DFT results

Ga3Ba2Si (P-6m2), neutral gallium vacancy defect (v(Ga)) (site 1 of 3), periodic cell with 24 atoms by r2SCAN -> density of states within about 0.4 eV of the Fermi energy 0.504 states/eV per atom
B20 nickel monosilicide (P213), tungsten substituting for silicon (W(Si)), 1 of 16 replaced by PBEsol -> density of states within about 0.4 eV of the Fermi energy 0.420 states/eV per atom
L12 Pd3Ti (Pm-3m), platinum substituting for titanium (Pt(Ti)), 1 of 8 replaced by PBEsol (remark: doubtful: the average over energy may be far from the value at the Fermi level itself, and can even change the other way) -> density of states within about 0.4 eV of the Fermi energy 0.544 states/eV per atom
Mo5W2Ta (I4/mmm), neutral tungsten vacancy defect (v(W)), periodic cell with 32 atoms by PBEsol -> density of states within about 0.4 eV of the Fermi energy 0.602 states/eV per atom
MoWSeTe3 (Pm), bismuth substituting for tellurium (Bi(Te)) (site 3 of 6), Bi doping level: 8.33% by r²SCAN+D3(BJ) -> density of states within about 0.4 eV of the Fermi energy 0.351 states/eV per atom
AlZn7Ba2 (P-4m2) by r²SCAN+SOC -> density of states within about 0.4 eV of the Fermi energy 0.566 states/eV per atom
Al2PtCo (P4/mmm) by HSE06 -> density of states within about 0.4 eV of the Fermi energy 0.200 states/eV per atom
InSbSe4 (P2/m), Br substituting for Se (next to 2 In, 1 Sb and 1 Se), 1 in 16 by HSE06+D3(BJ) (remark: doubtful: it relaxed to a cell whose proportions differ from the given one's by over 8%) -> density of states within about 0.4 eV of the Fermi energy 0.165 states/eV per atom